{"compound": "WTaS₄", "space_group": "P-6m2, No. 187", "system": "arsenic dopant on a sulfur site (As_S) (next to 3 Ta), 1-in-16 replacement", "method": "rev-vdW-DF2", "lattice constant a [Å]": 3.238, "lattice constant c [Å]": 12.41, "mean distance from the doped site to its 3 nearest neighbours [Å]": 2.646, "change in volume per atom [%]": 0.712}